{"formula": "amorphous HfO2 with 6.7 OH per nm²", "case": "reaction O-[C3H9Si]* + InCp → O-In* + [C3H9Si]C5H5 (InCp = (cyclopentadienyl)indium) at a full inhibitor layer of (dimethylamino)trimethylsilane (bound by SiMe3(NMe2) + H* → SiC3H9* + C2H7N; 2.5 per nm²), less one molecule per cell,, 1.19 nm² cell, gas at 10 Pa", "xc": "transition-state theory on ωB97M-V//r2SCAN+rVV10", "remark": "not checked against measurements; one patch of a glass that a learned potential made; with estimated vibrations", "log10(r_net / s⁻¹) per site at 150 °C, competing reactions neglected": -22.7, "log10(r_net / s⁻¹) per site at 250 °C, competing reactions neglected": -18.3, "log10(r_net / s⁻¹) per site at 350 °C, competing reactions neglected": -15.3}